At the DFT-LDA level, BeCdSeTe [No. 25] (remark: doubtful: it includes the strain energy of another functional's geometry) shows an energy relative to the composition-weighted average of Be₂SeTe and Cd₂SeTe in their P4̄m2 forms of 49.78 meV atom⁻¹.